Computed values

Task: estimate the HSE06 result for the neutral oxygen vacancy (site 2 of 5) in NaBaScSi$_2$O$_7$ (P2$_1$/m) (simulation box of 24 atoms).
Answer: calculated largest spacing between adjacent energy levels near the Fermi level 3.950 eV and calculated energy separation between the highest filled and lowest empty states 3.950 eV

Q: What does LDA give for the (0 0 1) face of MgHfSb (magnesium hafnium antimonide) (P4/nmm) (slab thickness = 7.3 Å)?
A: The E$_{vac}$ − E$_F$ is 3.75 eV.

Q: What does HSE06 give for Ho2O3 (P-3m1) (remark: not the ground state)?
A: The calculated bandgap is 5.64 eV.
In the lab, Ho2O3 (Ia-3) shows a band gap of 5.3 eV.

Q: What does HSE06 give for the (0001) surface of CdSb2 (P-3m1) (5.5 Å film) (remark: doubtful: it includes the strain energy of another functional's geometry)?
A: The surface energy per unit area is 0.87 J m⁻².